DFT results

PET-OMat-S (machine-learned potential) gives Fe2NiZnC (P4/mmm) a c44 of 61.94 GPa, a Hill-averaged Poisson ratio of 0.304, a polycrystalline P-wave velocity of 6.294 km s⁻¹, a shear sound speed (polycrystalline) of 3.340 km s⁻¹ and an elastic Debye temperature θD of 505.2 K.
EAM (force field) gives Al4Ni3Ag (P-4m2) a c44 of 51.92 GPa and a Hill-averaged Poisson ratio of 0.345.
PET-OMat-S (machine-learned potential) predicts that GaAl2As3 (P3m1) has a c44 of 33.62 GPa, a Hill-averaged Poisson ratio of 0.244, a HV (empirical estimate) of 5.978 GPa, a polycrystalline P-wave velocity of 5.354 km s⁻¹, a shear sound speed (polycrystalline) of 3.115 km s⁻¹ and an elastic Debye temperature θD of 358.5 K.
MACE-MPA-0 (machine-learned potential) gives Ni9AlSn2 (P4/mmm) a c44 of 105.2 GPa, a Hill-averaged Poisson ratio of 0.297, a polycrystalline P-wave velocity of 5.584 km s⁻¹, a shear sound speed (polycrystalline) of 3.000 km s⁻¹ and an elastic Debye temperature θD of 431.2 K.